{"formula": "Sr2BiNbO6", "sg": "No. 148", "xc": "PBEsol", "average high-frequency dielectric constant": 5.950, "polarization-averaged long-wavelength refractive index": 2.439, "birefringence Δn (n_e − n_o)": -0.028, "lowest optical-branch frequency at the BZ center (negative for an imaginary mode) [cm⁻¹]": 13.85}
{"formula": "Sr3As2", "sg": "P-3m1", "xc": "PBEsol", "remark": "doubtful", "average high-frequency dielectric constant": 8.896, "polarization-averaged long-wavelength refractive index": 2.982}